{"compound": "Na3Nd(BO3)2", "space_group": "P21/c", "method": "r²SCAN", "wavenumber ν̃ of the most intense IR line [1/cm]": 1299, "integrated IR intensity (strongest peak) [km/mol]": 1576, "total infrared intensity [km/mol]": 7143, "maximum polar LO phonon wavenumber [1/cm]": 1399}
{"compound": "BaY(PO4)2", "space_group": "C2/m", "method": "r²SCAN and HSE06", "wavenumber ν̃ of the most intense IR line [1/cm]": 1064, "integrated IR intensity (strongest peak) [km/mol]": 2544, "total infrared intensity [km/mol]": 11521, "maximum polar LO phonon wavenumber [1/cm]": 1186}
{"compound": "BaAg2GeSe4", "space_group": "I222", "method": "r²SCAN+rVV10 and r²SCAN", "wavenumber ν̃ of the most intense IR line [1/cm]": 273, "integrated IR intensity (strongest peak) [km/mol]": 214, "total infrared intensity [km/mol]": 1101, "maximum polar LO phonon wavenumber [1/cm]": 289}
{"compound": "scheelite SrWO4", "space_group": "I4_1/a", "method": "r²SCAN", "wavenumber ν̃ of the most intense IR line [1/cm]": 808, "integrated IR intensity (strongest peak) [km/mol]": 1809, "total infrared intensity [km/mol]": 3532, "maximum polar LO phonon wavenumber [1/cm]": 904}
{"compound": "cubic perovskite CsCdBr3", "method": "r²SCAN+rVV10 and r²SCAN", "wavenumber ν̃ of the most intense IR line [1/cm]": 163, "integrated IR intensity (strongest peak) [km/mol]": 323, "total infrared intensity [km/mol]": 534, "maximum polar LO phonon wavenumber [1/cm]": 192}
{"compound": "ZrGeTe4", "space_group": "Cmc21", "method": "r²SCAN+rVV10 and r²SCAN", "wavenumber ν̃ of the most intense IR line [1/cm]": 177, "integrated IR intensity (strongest peak) [km/mol]": 251, "total infrared intensity [km/mol]": 702, "maximum polar LO phonon wavenumber [1/cm]": 240}
{"compound": "CaMgZnF6", "space_group": "P-31c", "method": "r²SCAN", "wavenumber ν̃ of the most intense IR line [1/cm]": 384, "integrated IR intensity (strongest peak) [km/mol]": 719, "total infrared intensity [km/mol]": 2262, "maximum polar LO phonon wavenumber [1/cm]": 550}
{"compound": "Ca6RuN5", "space_group": "Cmcm", "method": "r²SCAN and HSE06", "wavenumber ν̃ of the most intense IR line [1/cm]": 601, "integrated IR intensity (strongest peak) [km/mol]": 3060, "total infrared intensity [km/mol]": 12136, "maximum polar LO phonon wavenumber [1/cm]": 789}
{"compound": "CoTiF6", "space_group": "R-3", "method": "r²SCAN+U and HSE06", "wavenumber ν̃ of the most intense IR line [1/cm]": 541, "integrated IR intensity (strongest peak) [km/mol]": 1919, "total infrared intensity [km/mol]": 3814, "maximum polar LO phonon wavenumber [1/cm]": 720}
{"compound": "Ba2Mg3F10", "space_group": "C2/m", "method": "r²SCAN", "wavenumber ν̃ of the most intense IR line [1/cm]": 450, "integrated IR intensity (strongest peak) [km/mol]": 378, "total infrared intensity [km/mol]": 3786, "maximum polar LO phonon wavenumber [1/cm]": 570}
{"compound": "Ga2SnTe", "space_group": "I-42d", "method": "r²SCAN+rVV10 and r²SCAN", "wavenumber ν̃ of the most intense IR line [1/cm]": 160, "integrated IR intensity (strongest peak) [km/mol]": 118, "total infrared intensity [km/mol]": 448, "maximum polar LO phonon wavenumber [1/cm]": 247}
{"compound": "perovskite KCoF3", "method": "r²SCAN+U and HSE06", "wavenumber ν̃ of the most intense IR line [1/cm]": 443, "integrated IR intensity (strongest peak) [km/mol]": 573, "total infrared intensity [km/mol]": 1050, "maximum polar LO phonon wavenumber [1/cm]": 527}
{"compound": "BaCu2Se2", "space_group": "Pnma", "method": "r²SCAN", "wavenumber ν̃ of the most intense IR line [1/cm]": 151, "integrated IR intensity (strongest peak) [km/mol]": 168, "total infrared intensity [km/mol]": 708, "maximum polar LO phonon wavenumber [1/cm]": 193}
{"compound": "Ca3NF3", "space_group": "Pm-3m", "method": "r²SCAN", "wavenumber ν̃ of the most intense IR line [1/cm]": 255, "integrated IR intensity (strongest peak) [km/mol]": 2125, "total infrared intensity [km/mol]": 4015, "maximum polar LO phonon wavenumber [1/cm]": 548}
{"compound": "BaBiO(BO3)", "space_group": "Pnma", "method": "r²SCAN", "wavenumber ν̃ of the most intense IR line [1/cm]": 1300, "integrated IR intensity (strongest peak) [km/mol]": 1681, "total infrared intensity [km/mol]": 4970, "maximum polar LO phonon wavenumber [1/cm]": 1372}
{"compound": "YScWO6", "space_group": "P-31c", "method": "r²SCAN", "wavenumber ν̃ of the most intense IR line [1/cm]": 277, "integrated IR intensity (strongest peak) [km/mol]": 3500, "total infrared intensity [km/mol]": 11875, "maximum polar LO phonon wavenumber [1/cm]": 756}
{"compound": "PbHfS3", "space_group": "Pnma", "method": "r²SCAN", "wavenumber ν̃ of the most intense IR line [1/cm]": 152, "integrated IR intensity (strongest peak) [km/mol]": 1209, "total infrared intensity [km/mol]": 2674, "maximum polar LO phonon wavenumber [1/cm]": 334}
{"compound": "Na3VOS3", "space_group": "Pnma", "method": "r²SCAN", "wavenumber ν̃ of the most intense IR line [1/cm]": 890, "integrated IR intensity (strongest peak) [km/mol]": 530, "total infrared intensity [km/mol]": 2323, "maximum polar LO phonon wavenumber [1/cm]": 918}
{"compound": "SrTaO2N", "space_group": "Cc", "method": "r²SCAN", "wavenumber ν̃ of the most intense IR line [1/cm]": 712, "integrated IR intensity (strongest peak) [km/mol]": 1859, "total infrared intensity [km/mol]": 10179, "maximum polar LO phonon wavenumber [1/cm]": 1017}
{"compound": "BaSb2F12", "space_group": "P-1", "method": "r²SCAN+rVV10 and r²SCAN", "wavenumber ν̃ of the most intense IR line [1/cm]": 625, "integrated IR intensity (strongest peak) [km/mol]": 515, "total infrared intensity [km/mol]": 2735, "maximum polar LO phonon wavenumber [1/cm]": 722}
{"compound": "CuAlGeS4", "space_group": "I-4", "method": "r²SCAN", "wavenumber ν̃ of the most intense IR line [1/cm]": 429, "integrated IR intensity (strongest peak) [km/mol]": 843, "total infrared intensity [km/mol]": 2260, "maximum polar LO phonon wavenumber [1/cm]": 468}
{"compound": "MnBO3", "space_group": "C2/c", "method": "r²SCAN+U and HSE06", "wavenumber ν̃ of the most intense IR line [1/cm]": 1197, "integrated IR intensity (strongest peak) [km/mol]": 1900, "total infrared intensity [km/mol]": 5068, "maximum polar LO phonon wavenumber [1/cm]": 1378}
{"compound": "CaSiO3", "space_group": "P2_1/m", "method": "r²SCAN", "wavenumber ν̃ of the most intense IR line [1/cm]": 894, "integrated IR intensity (strongest peak) [km/mol]": 451, "total infrared intensity [km/mol]": 3362, "maximum polar LO phonon wavenumber [1/cm]": 1119}
{"compound": "BaTeO3", "space_group": "P2_1/m", "method": "r²SCAN", "wavenumber ν̃ of the most intense IR line [1/cm]": 651, "integrated IR intensity (strongest peak) [km/mol]": 844, "total infrared intensity [km/mol]": 2601, "maximum polar LO phonon wavenumber [1/cm]": 763}